Calculated properties

| crystal | case | theory | remark | non-dissociative adsorption energy (negative if bound) [eV] |
|---|---|---|---|---|
| (101)-oriented α-cristobalite SiO2 with single ≡Si–OH groups at a surface concentration of 4.9 nm⁻² | methoxo(methyl)bis(methylcyclopentadienyl)hafnium adsorbed, 1.63 nm² of surface per supercell | rev-vdW-DF2//r2SCAN+rVV10 | not checked against measurements | -1.00 |
| clean (100)-oriented TiN surface | H2 adsorbed on a full inhibitor layer of ethanethiol (bound by EtSH → C2H5S* + ½ H2; 5.0 per nm²), 1.78 nm² of surface per supercell | optB88-vdW//r2SCAN+rVV10 | r2SCAN+rVV10 missed its lab check on layers' densities and losses | -0.03 |
| clean (111) facet of Cu | (1-ethyl-1,4-cyclohexadiene)(ethylbenzene)ruthenium adsorbed on a full inhibitor layer of acetic acid (bound by AcOH → C2H3O2* + ½ H2; 6.7 per nm²), less one molecule per cell,, 1.48 nm² of surface per supercell | optB88-vdW//r2SCAN+rVV10 | not checked against measurements | -0.87 |
| clean (0001) facet of Ru | tricarbonyl(trimethylenemethane)ruthenium adsorbed on a full inhibitor layer of (tert-butyl)(dimethylamino)dimethylsilane (bound by SiMe2(tBu)(NMe2) → SiC8H20N* + ½ H2; 1.9 per nm²), 1.57 nm² of surface per supercell | optB88-vdW//r2SCAN+rVV10 | not checked against measurements; it binds more strongly between the inhibitors | -0.79 |
| aminated m-HfO2(001) with 3.8 bridging NH2/nm² and 3.8 bridging OH/nm² | MoCl5 adsorbed, 1.06 nm² of surface per supercell | rev-vdW-DF2//r2SCAN+rVV10 | not checked against measurements; the adsorbed molecule has a nearly broken bond; the slab has a lower form | -1.54 |
| clean (110) facet of W | H2O adsorbed on a full inhibitor layer of pyrrole (bound by pyrrole → C4H4N* + ½ H2; 4.7 per nm²), 1.48 nm² of surface per supercell | r2SCAN+rVV10 | this method missed its lab check on layers' densities and losses | -0.49 |